{"formula": "ZrScPS6", "sg": "C2/c", "xc": "HSE06 hybrid DFT", "computed direct band gap [eV]": 2.48}
{"formula": "Al20In6WSc27", "sg": "Pm-3m", "xc": "DFT (PBEsol)", "E_f [eV per atom]": -0.44}
{"formula": "Al4Cd7CaAs4S8", "sg": "R3m", "xc": "r²SCAN+rVV10", "mass density [g cm⁻³]": 4.22, "formation energy with respect to competing phases [meV atom⁻¹]": 38, "energy of cohesion [eV per atom]": 3.48}
{"formula": "GaTi2TaO8", "sg": "Pc", "xc": "r²SCANh", "computed direct band gap [eV]": 4.38, "computed E_g (with SOC) [eV]": 4.37, "mass density [g cm⁻³]": 6.34, "formation energy with respect to competing phases [meV atom⁻¹]": 9}
{"formula": "Au3LaS3", "sg": "Fddd", "xc": "r²SCAN+rVV10", "mass density [g cm⁻³]": 8.07, "energy of cohesion [eV per atom]": 4.43}
{"formula": "α-Mg3As2", "xc": "DD-RSH-CAM with spin-orbit coupling", "computed lowest direct band-to-band transition energy minus band gap in DD-RSH-CAM [eV]": 0.00}
{"formula": "RuGdO4", "sg": "Pca21", "xc": "r2SCAN meta-GGA", "mass density [g cm⁻³]": 6.81, "formation energy with respect to competing phases [meV atom⁻¹]": 104, "energy of cohesion [eV per atom]": 5.76}
{"formula": "Ti2SiO6", "sg": "P-31m", "xc": "r2SCAN meta-GGA", "net spin moment [μB/atom]": 0.00}
{"formula": "HgTi", "sg": "P4/mmm", "xc": "r2SCAN meta-GGA", "largest atom-resolved magnetic moment [μB]": 1.00, "saturation magnetization [T]": 0.00, "unsigned degree of spin polarisation at E_F [%]": 0.00, "E(lowest non-FM order) − E(FM) [meV per magnetic atom]": -6}
{"formula": "MgSe", "sg": "Pm-3n", "xc": "r2SCAN meta-GGA", "r2SCAN electronic dielectric constant": 3.50, "experiment": "MgSe (rock-salt, Fm-3m): electronic permittivity = 5.95"}
{"formula": "Sn2Ge", "sg": "R3m", "xc": "r2SCAN meta-GGA", "computed bandgap [eV]": 0.00}
{"formula": "Pb4KB3N6", "sg": "Im-3m", "xc": "r2SCAN meta-GGA", "net spin moment [μB/atom]": 0.00}
{"formula": "Al2SrBa2N4", "sg": "Pna21", "xc": "r2SCAN meta-GGA", "E_f [eV per atom]": -1.15}
{"formula": "Fr3(TeO3)I", "sg": "P3", "xc": "r²SCANh", "net spin moment [μB/atom]": 0.00}
{"formula": "Fe9C", "sg": "P63mc", "xc": "DFT (PBEsol)", "PBEsol anisotropy field μ₀H_A [T]": 3.70, "PBEsol magnetic hardness parameter": 0.94, "theoretical maximum energy product (PBEsol) [kJ/m³]": 889, "magnetization μ_0M (PBEsol) [T]": 2.11}
{"formula": "WInN3", "sg": "Cmme", "xc": "HSE06 hybrid DFT", "computed direct band gap [eV]": 1.94}
{"formula": "PbNaCs4NS3", "sg": "P-1", "xc": "r2SCAN meta-GGA", "average volume per atom [A^3/atom]": 37.0}
{"formula": "In2NiGeO6", "sg": "P-3c1", "xc": "r²SCAN+U", "net spin moment [μB/atom]": 0.00}
{"formula": "YRhTiO5", "sg": "P21/c", "xc": "r2SCAN meta-GGA", "E_f [eV per atom]": -2.79}
{"formula": "BeB2O4", "sg": "Pmn21", "xc": "r2SCAN meta-GGA", "computed bandgap [eV]": 8.44}
{"formula": "WZn3O6", "sg": "C2", "xc": "r2SCAN meta-GGA", "mass density [g cm⁻³]": 6.84, "formation energy with respect to competing phases [meV atom⁻¹]": 71, "energy of cohesion [eV per atom]": 4.81}
{"formula": "FeTa2B2", "sg": "P4/mbm", "xc": "r2SCAN meta-GGA", "average volume per atom [A^3/atom]": 11.3}
{"formula": "GaMo3N5", "sg": "Cm", "xc": "r²SCAN+rVV10", "mass density [g cm⁻³]": 7.66, "formation energy with respect to competing phases [meV atom⁻¹]": 77, "energy of cohesion [eV per atom]": 5.57, "electronic density of states at the Fermi level N(E_F) [per eV per atom]": 0.08}
{"formula": "BeMnCaP2", "sg": "P4/nmm", "xc": "HSE06 hybrid DFT", "computed bandgap [eV]": 1.02}
{"formula": "calcite-type FeBO3", "sg": "R-3c", "xc": "r²SCAN+U+rVV10", "largest atom-resolved magnetic moment [μB]": 4.05, "saturation magnetization [T]": 0.00, "E(lowest non-FM order) − E(FM) [meV per magnetic atom]": -114, "experiment": "ordered moment = 4.7 μB (for Fe, 77 K), saturation magnetisation = 0.0115 T (300 K, weak net magnetisation of antiferromagnet)"}
{"formula": "Ga3ZnFe2Ge2", "sg": "P21/c", "xc": "r2SCAN meta-GGA", "average volume per atom [A^3/atom]": 15.4}
{"formula": "Ni2MnO4", "sg": "P-1", "xc": "r²SCAN+U", "mass density [g cm⁻³]": 5.47}
{"formula": "ZnPdIrRuNiY", "sg": "P3m1", "xc": "r2SCAN meta-GGA", "E_f [eV per atom]": -0.44}
{"formula": "B4O3N2", "sg": "Fdd2", "xc": "r2SCAN meta-GGA", "shear elastic modulus [GPa]": 41, "Young's modulus E [GPa]": 104}
{"formula": "Hf2Ti2Pd", "sg": "I4/mmm", "xc": "r2SCAN meta-GGA", "bulk elastic modulus [GPa]": 125}
{"formula": "Be4Li2SiP2", "sg": "I4/mmm", "xc": "r2SCAN meta-GGA", "shear elastic modulus [GPa]": 54, "Young's modulus E [GPa]": 130}
{"formula": "perovskite VNaF3", "xc": "r²SCAN+U", "average volume per atom [A^3/atom]": 12.2}